When a NaCl-type MgO–ZnO superlattice with (111) orientation (layers 3 and 1 cation planes thick, unstressed R$\bar{3}$m cell, pseudo-cubic axes ordered a ≤ b ≤ c, one domain at 0 K, strain held fixed) is calculated with DFT-LDA (remark: not checked against measurements; r2SCAN+rVV10 misses the rise in permittivity seen in real (Be,Mg)O films), the mean out-of-plane relative permittivity over a field sweep of ±1 MV cm⁻¹ is 11.2, the field-induced out-of-plane polarization at 1 MV/cm is 0.90 μC/cm² and the stored energy density at an out-of-plane field of 1 MV/cm is 0.45 J/cm³.
When perovskite SrTiO3 with 2 Er for Ti and 1 O vacancy in 8 formula units (lowest arrangement found, stress-free, space group P1, pseudocubic axes a ≤ b ≤ c, single domain at 0 K and fixed strain) is calculated with DFT (PBEsol) (remark: the same calculation in r2SCAN+rVV10 missed its lab check; the cell is polar, so this may be a frozen ferroelectric's response; omits the quantum motion that keeps real SrTiO3 non-polar), the dielectric constant along a between fields of ±1 MV/cm is 39.2, the induced dipole moment per unit volume along a at 1 MV/cm (stiffer bias polarity) is 3.02 μC/cm², the volumetric energy density on charging to 1 MV cm⁻¹ in the dielectrically stiffer sense along a is 1.48 J/cm³, the induced dipole moment per unit volume along a at 1 MV/cm (softer bias polarity) is 3.75 μC/cm² and the a-axis stored energy density U at 1 MV/cm for the softer polarity is 1.97 J/cm³.
We ran DFT-LDA on perovskite-type BaZrO$_3$ co-doped on the Zr sublattice with 1 Mg and 2 Nb per 8 formula units (lowest-energy configuration located, stress-free, space-group symmetry P4/m, a$_{pc}$ ≤ b$_{pc}$ ≤ c$_{pc}$, clamped single domain at 0 K) (remark: not checked against measurements) and found that its differential permittivity along c averaged over fields from −1 to +1 MV/cm is 55.4, its field-induced polarization at 1 MV/cm along the c axis is 4.81 μC/cm² and its W$_{st}$ (1 MV/cm, E ∥ c) is 2.41 J/cm³.
When perovskite CaTiO3 with 1 Ga for Ti and 1 Ta for Ti in 8 formula units (lowest arrangement found, stress-free, space group P1, pseudocubic axes a ≤ b ≤ c, single domain at 0 K and fixed strain) is calculated with r2SCAN+rVV10 with PBEsol's Born charges and ε∞ (remark: this method missed its lab check; the cell is polar, so this may be a frozen ferroelectric's response; r2SCAN+rVV10 overestimates undoped CaTiO3's permittivity), the differential permittivity along b averaged over fields from −1 to +1 MV/cm is 149, the change in b-axis polarization from 0 to 1 MV/cm, for the stiffer sign of the field is 11.61 μC/cm², the volumetric capacitive energy density at 1 MV cm⁻¹ along b, for the field sign giving the smaller induced polarization is 4.40 J/cm³, the induced polarization along b at 1 MV/cm for the field polarity with the larger response is 14.54 μC/cm² and the stored energy density at 1 MV/cm along the b axis for the softer field polarity is 4.81 J/cm³.
When the Ruddlesden-Popper phase Sr$_4$Zr$_3$O$_{10}$ ((001)-oriented single-domain P21/c film, misfit strain u$_m$ = 0%, parent RP axes ordered a ≤ b, 0 K, fixed-strain boundary conditions) is calculated with r2SCAN+rVV10 with PBEsol's Born charges and ε∞ (remark: not checked against measurements; the Ruddlesden-Popper cell can't hold tilts that may lower it), the large-signal ε$_r$ (E ⊥ film plane, ±1 MV/cm) is 21.0, the induced polarization along the film normal at E = 1 MV/cm is 1.77 μC/cm² and the stored energy density U (E = 1 MV/cm, out of plane) is 0.89 J/cm³.
We ran DFT-LDA on rock-salt CaO with 8 Sr for Ca in 16 formula units (one quasi-random cell, stress-free, space group P1, pseudocubic axes a ≤ b ≤ c, single domain at 0 K and fixed strain) (remark: not checked against measurements) and found that its dielectric constant along a between fields of ±1 MV/cm is 21.8, its field-induced polarization along a at 1 MV/cm is 1.84 μC/cm² and its energy-storage density W at E = 1 MV/cm (E ∥ a) is 0.92 J/cm³.
When TiO$_2$:W (anatase, 2 W in place of Ti plus 1 vacant Ti site per 16 f.u.) (lowest-energy arrangement identified, zero stress, space group C2, ideal anatase setting with a ≤ b, monodomain, clamped (constant-strain) response at 0 K) is calculated with DFT (PBEsol) (remark: the same calculation in r2SCAN+rVV10 missed its lab check), the differential permittivity along b averaged over fields from −1 to +1 MV/cm is 62.2, the induced polarisation along the b axis at 1 MV/cm is 5.42 μC/cm² and the energy storage density at 1 MV/cm along b is 2.67 J/cm³.
When perovskite SrHfO3 with 1 La for Sr and 1 K for Sr in 8 formula units (lowest arrangement found, stress-free, space group Pm, pseudocubic axes a ≤ b ≤ c, single domain at 0 K and fixed strain) is calculated with DFT-LDA (remark: not checked against measurements), the differential permittivity along b averaged over fields from −1 to +1 MV/cm is 29.0, the induced polarisation along the b axis at 1 MV/cm is 2.48 μC/cm² and the energy storage density at 1 MV/cm along b is 1.24 J/cm³.
When Ba-doped rock-salt CaO (1 Ba replacing Ca in 16 formula units) (stress-free, space group Im-3m, pseudocubic axes a ≤ b ≤ c, single domain at 0 K and fixed strain) is calculated with DFT (PBEsol) (remark: not checked against measurements), the differential permittivity along c averaged over fields from −1 to +1 MV/cm is 19.7, the field-induced polarization at 1 MV/cm along the c axis is 1.65 μC/cm² and the W$_{st}$ (1 MV/cm, E ∥ c) is 0.83 J/cm³.
We ran r2SCAN+rVV10 with PBEsol's Born charges and ε∞ on perovskite-phase LaLuO$_3$ ((110) film, biaxial ε$_∥$ = +2%, SG Pnma, pc axes a ≤ b, monodomain, 0 K, const. strain) (remark: not checked against measurements) and found that its large-signal ε$_r$ (E ⊥ film plane, ±1 MV/cm) is 29.1, its induced polarization along the film normal at E = 1 MV/cm is 2.49 μC/cm² and its stored energy density U (E = 1 MV/cm, out of plane) is 1.26 J/cm³.
We ran DFT (PBEsol) on Ruddlesden-Popper Sr4Ti3O10 with 1 La for Sr and 1 Sc for Ti in 2 formula units (lowest arrangement found, stress-free, space group P1, the ideal Ruddlesden-Popper cell's axes a ≤ b, single domain at 0 K and fixed strain) (remark: the same calculation in r2SCAN+rVV10 missed its lab check; the Ruddlesden-Popper cell can't hold tilts that may lower it; the cell is polar, so this may be a frozen ferroelectric's response) and found that its dielectric constant along a between fields of ±1 MV/cm is 121, its induced dipole moment per unit volume along a at 1 MV/cm (stiffer bias polarity) is 10.14 μC/cm², its volumetric energy density on charging to 1 MV cm⁻¹ in the dielectrically stiffer sense along a is 4.55 J/cm³, its induced dipole moment per unit volume along a at 1 MV/cm (softer bias polarity) is 11.16 μC/cm² and its a-axis stored energy density U at 1 MV/cm for the softer polarity is 5.51 J/cm³.
When perovskite-phase PbTiO$_3$ (film orientation: (110), biaxial strain: +2%, space group: P1, axes: pseudocubic with a ≤ b, single domain, temperature: 0 K, fixed strain) is calculated with DFT-LDA (remark: the same calculation in r2SCAN+rVV10 missed its lab check; the cell is polar, so this may be a frozen ferroelectric's response; one mode may be slightly unstable), the large-signal ε$_r$ (E ⊥ film plane, ±1 MV/cm) is 148, the change in out-of-plane polarization from 0 to 1 MV/cm, for the stiffer sign of the field is 12.84 μC/cm² and the electrostatic energy density stored at 1 MV/cm in the dielectrically stiffer direction along the film normal is 6.35 J/cm³.